Computed values

Task: estimate the DFT (PBEsol) result for In3SiCN3 (space group Pm).
Answer: longitudinal speed of sound in a polycrystal 6.279 km/s, transverse speed of sound in a polycrystal 3.405 km/s and elastic Debye temperature 471.8 K

Q: What does PET-OMat-S (machine-learned potential) give for TiAl3-type Pd3In (space group I4/mmm) (ε_[110] = +2.25%, uniaxial)?
A: The volume is 16.5 Å³/atom.

Task: estimate the DFT (PBEsol) result for Zr3C2 (space group P-3m1) (+0.75% biaxial strain in the (11-20) plane) (remark: without LO-TO splitting).
Answer: highest zone-center phonon 571 cm-1

Q: What does GFN1-xTB (tight binding) give for CuAu-ordered In0.5Ga0.5P (space group P-4m2)?
A: The volume is 24.1 Å³/atom.